Simulation summary

zirconium monobromide (ZrBr) (space group R-3m) by r²SCAN+rVV10 → localized surface plasmon resonance quality factor −ε1/ε2 at 633 nm 0.00, reflectivity at 633 nm 32 %
Ni3In2Se2 (space group R-3m) by r²SCAN+rVV10 → localized surface plasmon resonance quality factor −ε1/ε2 at 633 nm 0.00
Bi3Te2S (space group P-3m1) by r²SCAN+rVV10 → localized surface plasmon resonance quality factor −ε1/ε2 at 633 nm 0.00, reflectivity at 633 nm 60 %
O3-NaTiO2 (space group R-3m) by DFT-r2SCAN → localized surface plasmon resonance quality factor −ε1/ε2 at 633 nm 0.00, mean imaginary relative permittivity ε″ due to interband transitions in the 800–2500 nm range 3.0
B20 cobalt monosilicide by DFT-r2SCAN → localized surface plasmon resonance quality factor −ε1/ε2 at 633 nm 0.00, reflectivity at 633 nm 42 %, daylight transmittance at a film thickness of 10 nm 28 %, polarization contrast in reflectance at 633 nm 0 points, mean imaginary relative permittivity ε″ due to interband transitions in the 800–2500 nm range 27.6, volume-normalized absorption cross-section of a small spherical particle in water, averaged over λ = 700–1350 nm 5.2 μm² per μm³
antiperovskite Y3AlC by DFT-r2SCAN → localized surface plasmon resonance quality factor −ε1/ε2 at 633 nm 0.00, reflectivity at 633 nm 43 %, daylight transmittance at a film thickness of 10 nm 24 %, polarization contrast in reflectance at 633 nm 0 points
β-Ag2Te (space group P21/c) by r²SCAN+rVV10 → localized surface plasmon resonance quality factor −ε1/ε2 at 633 nm 0.00, reflectivity at 633 nm 43 %, daylight transmittance at a film thickness of 10 nm 28 %, polarization contrast in reflectance at 633 nm 4 points, mean imaginary relative permittivity ε″ due to interband transitions in the 800–2500 nm range 4.7, volume-normalized absorption cross-section of a small spherical particle in water, averaged over λ = 700–1350 nm 1.8 μm² per μm³
Ta4N5 (space group I4/m) by DFT-r2SCAN → localized surface plasmon resonance quality factor −ε1/ε2 at 633 nm 0.05, reflectivity at 633 nm 68 %, daylight transmittance at a film thickness of 10 nm 20 %